Computed values

r2SCAN meta-GGA predicts that Ag on Ga's site in Ga7AlAs8 (F-43m) (an ordered alloy, on the 24g site with 4 As neighbours at a mean 2.46 Å) (remark: the spin is unsure) has a unpaired electrons (charge 0) of 2, a unpaired electrons (charge -1) of 1, a unpaired electrons (charge -2) of 0.0, a local moment on the Ag atom (charge 0, in its PAW sphere) of 0.19 μB and a local moment on the Ag atom (charge -1, in its PAW sphere) of 0.11 μB.
r2SCAN meta-GGA gives an interstitial Pd atom in ordered Hf₀.₅Zr₀.₅O₂ (P2₁) (alloy with ordered site occupancies) (remark: the spin is unsure; a lower state may be missing) a unpaired electrons (charge -3) of 1, a unpaired electrons (charge -4) of 0.0, a local moment on the Pd atom (charge +3, in its PAW sphere) of 0.48 μB, a local moment on the Pd atom (charge +1, in its PAW sphere) of 0.61 μB and a local moment on the Pd atom (charge -3, in its PAW sphere) of 0.11 μB.
r2SCAN meta-GGA predicts that Ga-site Pd in ordered Ga₀.₇₅Al₀.₂₅P (P-43m) (alloy with ordered site occupancies) (remark: the spin is unsure) has a unpaired electrons (charge -2) of 1, a unpaired electrons (charge -3) of 0.0 and a local moment on the Pd atom (charge -2, in its PAW sphere) of 0.35 μB.
r2SCAN meta-GGA predicts that Ce on Ta's site in Ta3N5 (Cmcm) (on the 4c site with 6 N neighbours at a mean 2.08 Å) has a unpaired electrons (charge +3) of 0.0, a unpaired electrons (charge +2) of 1, a unpaired electrons (charge +1) of 0.0 and a unpaired electrons (charge -1) of 0.0.
r2SCAN meta-GGA gives an interstitial Mo atom in ordered ZnSe₀.₂₅S₀.₇₅ (P-43m) (alloy with ordered site occupancies) (remark: the spin is unsure; a lower state may be missing) a unpaired electrons (charge +3) of 3, a unpaired electrons (charge +2) of 2, a unpaired electrons (charge +1) of 1, a unpaired electrons (charge 0) of 0.0, a unpaired electrons (charge -1) of 3 and a local moment on the Mo atom (charge +3, in its PAW sphere) of 2.37 μB.
r2SCAN meta-GGA gives Ti-site Ni in O6 Pb2 Ti1 Zr1 (R3m) a unpaired electrons (charge +2) of 0.0, a unpaired electrons (charge 0) of 0.0, a unpaired electrons (charge -1) of 1, a unpaired electrons (charge -2) of 2, a unpaired electrons (charge -4) of 0.0 and a local moment on the Ni atom (charge -1, in its PAW sphere) of 0.90 μB.
r2SCAN meta-GGA gives Nb-site Pd in rhombohedral LiNbO₃ (R3c) (remark: the spin is unsure) a unpaired electrons (charge +2) of 3, a unpaired electrons (charge +1) of 2, a unpaired electrons (charge 0) of 1, a unpaired electrons (charge -1) of 0.0, a unpaired electrons (charge -2) of 1 and a unpaired electrons (charge -3) of 2.
r2SCAN meta-GGA predicts that interstitial Cr in zinc-blende ZnS (F-43m) (remark: a lower state may be missing) has a unpaired electrons (charge +3) of 3, a unpaired electrons (charge +2) of 4, a unpaired electrons (charge +1) of 5, a unpaired electrons (charge 0) of 4, a local moment on the Cr atom (charge +3, in its PAW sphere) of 2.82 μB and a local moment on the Cr atom (charge +2, in its PAW sphere) of 3.33 μB.
r2SCAN meta-GGA gives B-site Pb in Al7 B1 N8 (Cm) (alloy with ordered site occupancies) a unpaired electrons (charge +1) of 0.0, a unpaired electrons (charge 0) of 1, a unpaired electrons (charge -1) of 0.0 and a local moment on the Pb atom (charge 0, in its PAW sphere) of 0.16 μB.
r2SCAN+rVV10 gives Bi-site Sn in rhombohedral Bi₂Te₃ a unpaired electrons (charge 0) of 1, a unpaired electrons (charge -1) of 0.0 and a local moment on the Sn atom (charge 0, in its PAW sphere) of 0.12 μB.
r2SCAN meta-GGA predicts that an interstitial O atom in ordered Mg₀.₂₅Zn₀.₇₅Se (P-43m) (alloy with ordered site occupancies) (remark: the spin is unsure; a lower state may be missing) has a unpaired electrons (charge +1) of 1, a unpaired electrons (charge 0) of 0.0, a unpaired electrons (charge -2) of 0.0 and a local moment on the O atom (charge +1, in its PAW sphere) of 0.11 μB.
r2SCAN+rVV10 predicts that Zn-site Sb in ordered Mg₀.₅Zn₀.₅Se (P-4m2) (alloy with ordered site occupancies) has a unpaired electrons (charge +2) of 1, a unpaired electrons (charge +1) of 0.0, a unpaired electrons (charge 0) of 1, a unpaired electrons (charge -1) of 0.0, a local moment on the Sb atom (charge +2, in its PAW sphere) of 0.10 μB and a local moment on the Sb atom (charge 0, in its PAW sphere) of 0.30 μB.
r2SCAN meta-GGA predicts that Al-site Rh in B3 AlP (remark: the spin is unsure) has a unpaired electrons (charge +2) of 0.0 and a unpaired electrons (charge +1) of 1.
r2SCAN meta-GGA gives an interstitial Mo atom in ordered inverse spinel Zn₂SnO₄ (P4₁22) (remark: the spin is unsure; a lower state may be missing) a unpaired electrons (charge +6) of 0.0, a unpaired electrons (charge +5) of 1 and a local moment on the Mo atom (charge +5, in its PAW sphere) of 0.85 μB.
r2SCAN meta-GGA predicts that Hf-site Li in t-HfO₂ has a unpaired electrons (charge +2) of 1, a unpaired electrons (charge +1) of 0.0, a unpaired electrons (charge -1) of 0.0, a unpaired electrons (charge -3) of 0.0 and a local moment on the Li atom (charge +2, in its PAW sphere) of 0.00 μB.
r2SCAN meta-GGA predicts that Zr-site Fe in orthorhombic PbZrO₃ has a unpaired electrons (charge +3) of 3, a unpaired electrons (charge +1) of 3, a unpaired electrons (charge 0) of 4, a unpaired electrons (charge -1) of 5, a unpaired electrons (charge -2) of 4 and a unpaired electrons (charge -3) of 3.
r2SCAN+rVV10 gives an interstitial Co atom in zinc blende InSb (F-43m) (remark: a lower state may be missing) a unpaired electrons (charge +1) of 2 and a local moment on the Co atom (charge +1, in its PAW sphere) of 1.83 μB.